First-principles data

Task: estimate the DFT-r2SCAN result for a suspended (101)-oriented film, 1.12 nm in thickness, of Mo₂N (I4₁/amd, No. 141) (atomic layers: 18, termination: Mo on Mo/N (both surfaces), as-cut outer layer spacing: 0.94 Å, temperature: 300 K, current direction: [010]) (remark: not checked against measurements).
Answer: ballistic conductance per width 6.27 G₀/nm, ballistic conductance per cross-sectional area 0.432 ×10¹⁵ S/m², ratio to the bulk's ballistic conductance per area 0.468 and ratio to the bulk's conductivity (at the same constant relaxation time) 0.276

Q: What does DFT-r2SCAN give for a suspended (110)-oriented film, 1.6 nm in thickness, of Ta₂Si (I4/mcm, No. 140) (15 atomic layers thick, terminated on each side by Ta 0.75 Å above the next Si plane before relaxation, current in the [11̄1̄] direction at 300 K) (remark: not checked against measurements)?
A: The ballistic conductance per width is 10.1 G₀/nm, the ballistic conductance per cross-sectional area is 0.489 ×10¹⁵ S/m², the ratio to the bulk's ballistic conductance per area is 1.07 and the ratio to the bulk's conductivity (at the same constant relaxation time) is 0.869.

Task: estimate the RPBE on rescaled r2SCAN geometries result for a suspended (110)-oriented film, 1.27 nm in thickness, of ZrAl₃ (I4/mmm, No. 139) (D0₂₃ structure, 9 atomic layers, Al-terminated on both faces, 300 K, current along [11̄0]) (remark: not checked against measurements).
Answer: ballistic conductance per width (Fermi level shifted by -0.2 eV) 4.91 G₀/nm, ballistic conductance per width (Fermi level shifted by -0.1 eV) 4.44 G₀/nm, ballistic conductance per width (Fermi level shifted by +0.1 eV) 4.53 G₀/nm and ballistic conductance per width (Fermi level shifted by +0.2 eV) 4.91 G₀/nm

Q: What does PBEsol on rescaled r2SCAN geometries give for a suspended (010)-oriented film, 1.16 nm in thickness, of AlCu₃ (Pmmn, No. 59) (a shorter than b, 9 atomic layers, Al/Cu-terminated on both faces, 300 K, current along [001]) (remark: not checked against measurements)?
A: The ballistic conductance per width (Fermi level shifted by -0.2 eV) is 13.8 G₀/nm, the ballistic conductance per width (Fermi level shifted by -0.1 eV) is 14.0 G₀/nm, the ballistic conductance per width (Fermi level shifted by +0.1 eV) is 11.0 G₀/nm and the ballistic conductance per width (Fermi level shifted by +0.2 eV) is 12.1 G₀/nm.

Task: estimate the PBEsol on rescaled r2SCAN geometries result for a suspended (112̄0)-oriented film, 1.48 nm in thickness, of Al₃Pd₂ (P3̄m1, No. 164) (at 300 K, for charge transport in the [11̄00] direction in a slab of 7 atomic planes) (remark: not checked against measurements).
Answer: ballistic conductance per width (Fermi level shifted by -0.2 eV) 9.93 G₀/nm, ballistic conductance per width (Fermi level shifted by -0.1 eV) 10.4 G₀/nm, ballistic conductance per width (Fermi level shifted by +0.1 eV) 9.50 G₀/nm and ballistic conductance per width (Fermi level shifted by +0.2 eV) 9.80 G₀/nm

Q: What does RPBE on rescaled r2SCAN geometries give for a free-standing 0.66 nm thick (112) film of NbP (I41md) (6 atomic layers, unlike faces with the top one Nb-terminated, with 3.4 H atoms/nm² adsorbed in an ordered layer on the top face, 300 K, current along [1-10]) (remark: not checked against measurements)?
A: The ballistic conductance per width is 2.55 G₀/nm, the ballistic conductance per cross-sectional area is 0.300 ×10¹⁵ S/m², the ratio to the bulk's ballistic conductance per area is 4.38 and the ratio to the bulk's conductivity (at the same constant relaxation time) is 1.76.

Q: What does DFT-PBEsol give for a suspended (111)-oriented film, 1.13 nm in thickness, of Pt (Fm3̄m, No. 225) (5 atomic layers thick, top surface covered by an ordered nitrogen overlayer at 7.5 atoms nm⁻², T = 300 K, current ∥ [12̄1]) (remark: not checked against measurements; the adsorbed layer is unstable against desorbing as molecules)?
A: The ballistic conductance per width (Fermi level shifted by -0.2 eV) is 19.3 G₀/nm, the ballistic conductance per width (Fermi level shifted by -0.1 eV) is 19.8 G₀/nm, the ballistic conductance per width (Fermi level shifted by +0.1 eV) is 16.4 G₀/nm and the ballistic conductance per width (Fermi level shifted by +0.2 eV) is 14.6 G₀/nm.

Task: estimate the DFT-r2SCAN result for a free-standing 2.12 nm thick (001) film of Os2Al3 (I4/mmm) (15 atomic layers, both faces Al-terminated and cut 1.26 Å above the next Os layer, 300 K, current along [110]) (remark: not checked against measurements).
Answer: ballistic conductance per width (Fermi level shifted by -0.2 eV) 18.7 G₀/nm, ballistic conductance per width (Fermi level shifted by -0.1 eV) 16.0 G₀/nm, ballistic conductance per width (Fermi level shifted by +0.1 eV) 12.8 G₀/nm and ballistic conductance per width (Fermi level shifted by +0.2 eV) 11.6 G₀/nm

Q: What does PBEsol + non-self-consistent spin-orbit coupling on rescaled r2SCAN geometries give for a suspended (001)-oriented film, 2.86 nm in thickness, of Al₃Ru₂ (I4/mmm, No. 139) (20 atomic layers thick, terminated on each side by Al 1.26 Å above the next Ru plane before relaxation, current in the [110] direction at 300 K) (remark: not checked against measurements)?
A: The ballistic conductance per width (Fermi level shifted by -0.2 eV) is 22.4 G₀/nm, the ballistic conductance per width (Fermi level shifted by -0.1 eV) is 20.0 G₀/nm, the ballistic conductance per width (Fermi level shifted by +0.1 eV) is 16.9 G₀/nm and the ballistic conductance per width (Fermi level shifted by +0.2 eV) is 15.6 G₀/nm.

Q: What does PBEsol on rescaled r2SCAN geometries give for a suspended (001)-oriented film, 1.99 nm in thickness, of HfAl₃ (I4/mmm, No. 139) (Al3Ti-type (D022), 9 atomic planes, Al-terminated top and bottom, 300 K, transport direction [010]) (remark: not checked against measurements)?
A: The ballistic conductance per width (Fermi level shifted by -0.2 eV) is 10.2 G₀/nm, the ballistic conductance per width (Fermi level shifted by -0.1 eV) is 9.96 G₀/nm, the ballistic conductance per width (Fermi level shifted by +0.1 eV) is 10.4 G₀/nm and the ballistic conductance per width (Fermi level shifted by +0.2 eV) is 10.7 G₀/nm.

Q: What does PBEsol on rescaled r2SCAN geometries give for a free-standing 2.31 nm thick (111) film of TiAl (P4/mmm) (indices of the four-atom cell, 10 atomic layers, 300 K, current along [11-2]) (remark: not checked against measurements; a lower magnetic state may have been missed; functionals differ widely on its moments)?
A: The ballistic conductance per width (Fermi level shifted by -0.2 eV) is 16.1 G₀/nm, the ballistic conductance per width (Fermi level shifted by -0.1 eV) is 15.5 G₀/nm, the ballistic conductance per width (Fermi level shifted by +0.1 eV) is 14.6 G₀/nm and the ballistic conductance per width (Fermi level shifted by +0.2 eV) is 15.2 G₀/nm.

Task: estimate the RPBE on rescaled PBEsol geometries result for a free-standing 1.84 nm thick (110) film of Co (Fm-3m) (15 atomic layers, 300 K, current along [001]) (remark: not checked against measurements; a lower magnetic state may have been missed).
Answer: ballistic conductance per width (Fermi level shifted by -0.2 eV) 28.5 G₀/nm, ballistic conductance per width (Fermi level shifted by -0.1 eV) 30.1 G₀/nm, ballistic conductance per width (Fermi level shifted by +0.1 eV) 32.9 G₀/nm and ballistic conductance per width (Fermi level shifted by +0.2 eV) 33.0 G₀/nm

Task: estimate the PBEsol + non-self-consistent spin-orbit coupling on rescaled r2SCAN geometries result for a free-standing 0.83 nm thick (110) film of HfSi2 (Cmcm) (14 atomic layers, both faces Si-terminated and cut 0.38 Å above the next Si layer, 300 K, current along [001]) (remark: not checked against measurements).
Answer: ballistic conductance per width (Fermi level shifted by -0.2 eV) 5.31 G₀/nm, ballistic conductance per width (Fermi level shifted by -0.1 eV) 4.75 G₀/nm, ballistic conductance per width (Fermi level shifted by +0.1 eV) 4.37 G₀/nm and ballistic conductance per width (Fermi level shifted by +0.2 eV) 4.36 G₀/nm

Task: estimate the DFT-r2SCAN result for a suspended (110)-oriented film, 1.13 nm in thickness, of MoSi₂ (I4/mmm, No. 139) (5 atomic layers thick, top surface covered by an ordered chlorine overlayer at 5.6 atoms nm⁻², T = 300 K, current ∥ [11̄0]) (remark: not checked against measurements).
Answer: ballistic conductance per width 5.20 G₀/nm, ballistic conductance per cross-sectional area 0.356 ×10¹⁵ S/m², ratio to the bulk's ballistic conductance per area 3.16, ratio to the bulk's conductivity (at the same constant relaxation time) 2.10 and ratio to the clean film's ballistic conductance (along the same crystal direction) 0.932

Task: estimate the PBEsol on rescaled r2SCAN geometries result for a suspended (101̄1)-oriented film, 1.13 nm in thickness, of NbSi₂ (P6₂22, No. 180) ([12̄10] transport at 300 K, 29-atomic-layer slab with two Si-terminated surfaces, each cleaved 0.67 Å above the underlying Si layer) (remark: not checked against measurements; partly reconstructed from the ideal cut).
Answer: ballistic conductance per width (Fermi level shifted by -0.2 eV) 2.34 G₀/nm, ballistic conductance per width (Fermi level shifted by -0.1 eV) 2.14 G₀/nm, ballistic conductance per width (Fermi level shifted by +0.1 eV) 2.77 G₀/nm and ballistic conductance per width (Fermi level shifted by +0.2 eV) 2.79 G₀/nm

Q: What does PBEsol on rescaled r2SCAN geometries give for a suspended (100)-oriented film, 2.93 nm in thickness, of HfN (Fm3̄m, No. 225) (at 300 K, for charge transport in the [011] direction in a slab of 13 atomic planes) (remark: not checked against measurements)?
A: The ballistic conductance per width is 39.0 G₀/nm, the ballistic conductance per cross-sectional area is 1.04 ×10¹⁵ S/m², the ratio to the bulk's ballistic conductance per area is 0.886 and the ratio to the bulk's conductivity (at the same constant relaxation time) is 0.802.

Q: What does PBEsol + non-self-consistent spin-orbit coupling on rescaled r2SCAN geometries give for a suspended (100)-oriented film, 0.18 nm in thickness, of Mo₃Si (Pm3̄n, No. 223) (1 atomic plane thick, symmetric Mo/Si-terminated slab, at 300 K, I ∥ the better-conducting in-plane <100> axis) (remark: not checked against measurements; partly reconstructed from the ideal cut; functionals differ widely on its moments; very sensitive to the Fermi level)?
A: The ballistic conductance per width (Fermi level shifted by -0.2 eV) is 3.37 G₀/nm, the ballistic conductance per width (Fermi level shifted by -0.1 eV) is 1.98 G₀/nm, the ballistic conductance per width (Fermi level shifted by +0.1 eV) is 1.85 G₀/nm and the ballistic conductance per width (Fermi level shifted by +0.2 eV) is 3.55 G₀/nm.

Task: estimate the PBEsol + non-self-consistent spin-orbit coupling on rescaled r2SCAN geometries result for a suspended (101)-oriented film, 2.96 nm in thickness, of Pt₂Si (I4/mmm, No. 139) (27 atomic layers thick, terminated on each side by Pt 0.82 Å above the next Si plane before relaxation, current in the [11̄1̄] direction at 300 K) (remark: not checked against measurements).
Answer: ballistic conductance per width (Fermi level shifted by -0.2 eV) 17.1 G₀/nm, ballistic conductance per width (Fermi level shifted by -0.1 eV) 16.8 G₀/nm, ballistic conductance per width (Fermi level shifted by +0.1 eV) 17.3 G₀/nm and ballistic conductance per width (Fermi level shifted by +0.2 eV) 17.9 G₀/nm

Task: estimate the DFT-r2SCAN result for a suspended (100)-oriented film, 1.1 nm in thickness, of CoSi (P2₁3, No. 198) (ordered adsorption of 5.2 Cl atoms per nm² on the upper surface of a film 20 atomic layers thick, both surfaces ending in Co/Si and cut 0.87 Å above the next Co/Si layer, current flow at 300 K along the in-plane <100> direction that conducts better) (remark: not checked against measurements; magnetic here, unlike the bulk, perhaps spuriously; functionals differ widely on its moments).
Answer: ballistic conductance per width 3.20 G₀/nm, ballistic conductance per cross-sectional area 0.226 ×10¹⁵ S/m², ratio to the bulk's ballistic conductance per area 3.45, ratio to the bulk's conductivity (at the same constant relaxation time) 4.98, share of the ballistic conductance in the better-conducting spin channel 59 % and ratio to the clean film's ballistic conductance (along the same crystal direction) 0.892

Task: estimate the RPBE on rescaled PBEsol geometries result for a suspended (110)-oriented film, 1.1 nm in thickness, of Ni (Fm3̄m, No. 225) (at 300 K, for charge transport in the [11̄0] direction in a slab of 9 atomic planes) (remark: not checked against measurements).
Answer: ballistic conductance per width 22.1 G₀/nm, ballistic conductance per cross-sectional area 1.52 ×10¹⁵ S/m², ratio to the bulk's ballistic conductance per area 0.871, ratio to the bulk's conductivity (at the same constant relaxation time) 0.852 and share of the ballistic conductance in the majority spin channel 35 %

Task: estimate the RPBE on rescaled r2SCAN geometries result for a free-standing 1.14 nm thick (110) film of Cu (Fm-3m) (9 atomic layers, with 5.5 O atoms/nm² adsorbed in an ordered layer on the top face, 300 K, current along [1-10]) (remark: not checked against measurements).
Answer: ballistic conductance per width (Fermi level shifted by -0.2 eV) 8.09 G₀/nm, ballistic conductance per width (Fermi level shifted by -0.1 eV) 8.80 G₀/nm, ballistic conductance per width (Fermi level shifted by +0.1 eV) 10.1 G₀/nm and ballistic conductance per width (Fermi level shifted by +0.2 eV) 10.3 G₀/nm

Task: estimate the PBEsol + non-self-consistent spin-orbit coupling on rescaled r2SCAN geometries result for a suspended (100)-oriented film, 0.49 nm in thickness, of Al₂Pt (Fm3̄m, No. 225) (conduction along [011] at 300 K, 3 layers of atoms, each face ending in aluminum) (remark: not checked against measurements).
Answer: ballistic conductance per width 4.56 G₀/nm, ballistic conductance per cross-sectional area 0.719 ×10¹⁵ S/m², ratio to the bulk's ballistic conductance per area 0.840 and ratio to the bulk's conductivity (at the same constant relaxation time) 0.784

Task: estimate the DFT-r2SCAN result for a free-standing 2.91 nm thick (110) film of OsSi (Pm-3m) (14 atomic layers, 300 K, current along [001]) (remark: not checked against measurements).
Answer: ballistic conductance per width 19.5 G₀/nm, ballistic conductance per cross-sectional area 0.519 ×10¹⁵ S/m², ratio to the bulk's ballistic conductance per area 1.20 and ratio to the bulk's conductivity (at the same constant relaxation time) 0.861

Task: estimate the PBEsol + non-self-consistent spin-orbit coupling on rescaled r2SCAN geometries result for a suspended (110)-oriented film, 0.84 nm in thickness, of ZrSi₂ (Cmcm, No. 63) ([001] transport at 300 K, 14-atomic-layer slab with two Si-terminated surfaces, each cleaved 0.37 Å above the underlying Si layer) (remark: not checked against measurements).
Answer: ballistic conductance per width (Fermi level shifted by -0.2 eV) 4.73 G₀/nm, ballistic conductance per width (Fermi level shifted by -0.1 eV) 3.88 G₀/nm, ballistic conductance per width (Fermi level shifted by +0.1 eV) 4.59 G₀/nm and ballistic conductance per width (Fermi level shifted by +0.2 eV) 3.63 G₀/nm